First-principles data

At the r²SCAN level, Ac2VN3 (space group C2/c) shows an Ac 6d projected DOS at the Fermi level (states/eV per Ac atom) of 0.49, an Ac 5f projected DOS at the Fermi level (states/eV per Ac atom) of 0.10, a V 3d projected DOS at the Fermi level (states/eV per V atom) of 1.02 and a N 2p projected DOS at the Fermi level (states/eV per N atom) of 0.11. At the r²SCAN level, Sc2GaS4 (space group Fd-3m) shows a Sc 3d projected DOS at the Fermi level (states/eV per Sc atom) of 0.66, a Ga 4s projected DOS at the Fermi level (states/eV per Ga atom) of 0.17, a Ga 4p projected DOS at the Fermi level (states/eV per Ga atom) of 0.091 and a S 3p projected DOS at the Fermi level (states/eV per S atom) of 0.037. At the r²SCAN level, Ba2PdZn3Ga4 (space group P-4m2) shows a Ba 5d projected DOS at the Fermi level (states/eV per Ba atom) of 0.54, a Pd 4d projected DOS at the Fermi level (states/eV per Pd atom) of 0.21, a Zn 3d projected DOS at the Fermi level (states/eV per Zn atom) of 0.013, a Ga 4s projected DOS at the Fermi level (states/eV per Ga atom) of 0.046 and a Ga 4p projected DOS at the Fermi level (states/eV per Ga atom) of 0.48. According to r²SCAN, V4MoRu (space group P4/mmm) has a V 3d projected DOS at the Fermi level (states/eV per V atom) of 0.46, a Mo 4d projected DOS at the Fermi level (states/eV per Mo atom) of 0.25 and a Ru 4d projected DOS at the Fermi level (states/eV per Ru atom) of 0.17. According to r²SCAN, Nb6WMo (space group Amm2) has a Nb 4d projected DOS at the Fermi level (states/eV per Nb atom) of 0.94, a W 5d projected DOS at the Fermi level (states/eV per W atom) of 0.72 and a Mo 4d projected DOS at the Fermi level (states/eV per Mo atom) of 0.73. According to r²SCAN, RhPdAl2 (space group P4/mmm) has a Rh 4d projected DOS at the Fermi level (states/eV per Rh atom) of 0.29, a Pd 4d projected DOS at the Fermi level (states/eV per Pd atom) of 0.20 and an Al 3p projected DOS at the Fermi level (states/eV per Al atom) of 0.21. At the r²SCAN level, La2Pd4InAs3 (space group P-4m2) shows a La 5d projected DOS at the Fermi level (states/eV per La atom) of 0.39, a La 4f projected DOS at the Fermi level (states/eV per La atom) of 0.082, a Pd 4d projected DOS at the Fermi level (states/eV per Pd atom) of 0.26, an In 5s projected DOS at the Fermi level (states/eV per In atom) of 0.077, an In 5p projected DOS at the Fermi level (states/eV per In atom) of 0.28 and an As 4s projected DOS at the Fermi level (states/eV per As atom) of 0.023. At the r2SCAN+rVV10 level, Y6Se3S2 (space group R-3m) shows an Y 4d projected DOS at the Fermi level (states/eV per Y atom) of 0.65, a Se 4p projected DOS at the Fermi level (states/eV per Se atom) of 0.062 and a S 3p projected DOS at the Fermi level (states/eV per S atom) of 0.087. At the r²SCAN level, La4ZnSn8 (space group Pmm2) shows a La 5d projected DOS at the Fermi level (states/eV per La atom) of 0.39, a La 4f projected DOS at the Fermi level (states/eV per La atom) of 0.059, a Zn 3d projected DOS at the Fermi level (states/eV per Zn atom) of 0.008, a Sn 5s projected DOS at the Fermi level (states/eV per Sn atom) of 0.025 and a Sn 5p projected DOS at the Fermi level (states/eV per Sn atom) of 0.25. At the r²SCAN level, La3MgIr2 (space group Ibam) shows a La 5d projected DOS at the Fermi level (states/eV per La atom) of 0.72, a La 4f projected DOS at the Fermi level (states/eV per La atom) of 0.053 and an Ir 5d projected DOS at the Fermi level (states/eV per Ir atom) of 0.12. At the r²SCAN level, Cr9CoB6 (space group I4/m) shows a Cr 3d projected DOS at the Fermi level (states/eV per Cr atom) of 0.83, a Co 3d projected DOS at the Fermi level (states/eV per Co atom) of 0.46 and a B 2p projected DOS at the Fermi level (states/eV per B atom) of 0.084. According to r2SCAN+rVV10, BaIn6Bi2 (space group P4/mmm) has a Ba 5d projected DOS at the Fermi level (states/eV per Ba atom) of 0.32, an In 5s projected DOS at the Fermi level (states/eV per In atom) of 0.13, an In 5p projected DOS at the Fermi level (states/eV per In atom) of 0.30, a Bi 6s projected DOS at the Fermi level (states/eV per Bi atom) of 0.047 and a Bi 6p projected DOS at the Fermi level (states/eV per Bi atom) of 0.43.